DFT results

With ωB97X-D3(BJ), we obtain for gaseous PbBr2⁻ (doublet, anion of: lead dibromide) a harmonic wavenumber (mode 1 of 3 in ascending order) of 51 cm-1, a harmonic wavenumber (mode 2 of 3 in ascending order) of 169 cm-1 and a harmonic wavenumber (mode 3 of 3 in ascending order) of 182 cm-1.
Calculations on the band of the umbrella of CH3 bonded to Ge (one mode per cell) at the reacting site after the step SiH3CH3(g) → SiH3* + CH3* (at the two atoms of one dimer (bare Ge and bare Ge)) on otherwise H-terminated Si(001)-2×1 (2.4 nm² cell) with r2SCAN+rVV10 (remark: the product may have lower forms) yield a harmonic wavenumber of 1229 cm-1 and a harmonic wavenumber with D in place of H of 950 cm-1.
Calculations on the band of the C-C stretch of CH bonded to two C and Hf (the higher in wavenumber of 2 such; 2 modes per cell) at the reacting site after the step O-Hf(C5H5)(NMe2)2* → O-HfH(C5H5)(NMe2)* + MeN=CH2 (earlier: HfCp(NMe2)3 binds at O-H and loses NMe2 as HNMe2) on α-cristobalite SiO2(101) surface with 4.9 single silanol groups per nm² (1.6 nm² cell) with PBEsol (remark: such values missed their lab check in r2SCAN+rVV10; the product may have lower forms) yield a harmonic wavenumber (intensity-weighted mean) of 1377 cm-1.
Calculations on a loss peak (mostly the scissor of NH2 bonded to Si) in the infrared difference spectrum (after less before, reacting groups only, field normal to the surface, 20 cm-1 line width) of the step N-H* + SiH2I2 → N-SiH2I* + HI on NH2/NH-terminated β-Si3N4(0001) (6.0 NH2 nm⁻², 6.0 NH nm⁻²) (1.5 nm² cell) with r2SCAN+rVV10 (remark: such values missed their lab check in r2SCAN+rVV10; the product may have lower forms) yield a harmonic wavenumber of 1528 cm-1.
With RPBE at r2SCAN's lattice, we obtain for B on Si's site in Si2N2O [Cmc21] (charge -1, C1 symmetry, local vibrational mode: the highest of 3, mostly of atoms other than the defect's B, in a phonon gap) (remark: its lab check passed, but had no case like this) a harmonic wavenumber of 832 cm-1.
With rev-vdW-DF2, we obtain for the band of the bend of GeH bonded to three Ge (4 modes per cell) at the reacting site before the step Si2H6(g) → Si2H5* + H* (at two bonded surface atoms (bare Ge and bare Ge)) on otherwise H-passivated (110) surface of Ge (1.4 nm² cell) a harmonic wavenumber (intensity-weighted mean) of 539 cm-1.
With HSE06-D3(BJ), we obtain for the band of the rock of CH3 bonded to Si (the 3rd highest in wavenumber of 3 such; one mode per cell) at the reacting site after the step O-H* + SiMe3Cl → O-SiMe3* + HCl on hydroxylated α-Al2O3(0001) surface with 15.3 bridging OH groups per nm² (1.4 nm² cell) (remark: such values missed their lab check in r2SCAN+rVV10; the product may have lower forms) a harmonic wavenumber of 675 cm-1.
Calculations on a native Si interstitial in 4H-carborundum (4H polytype, charge -2, C1 symmetry, local vibrational mode: the highest of 4 found about its light atoms, mostly of atoms other than the defect's Si) with HSE06 at r2SCAN's lattice (remark: further local modes may be missing; may lie within the host's longitudinal optical band) yield a harmonic wavenumber of 983 cm-1.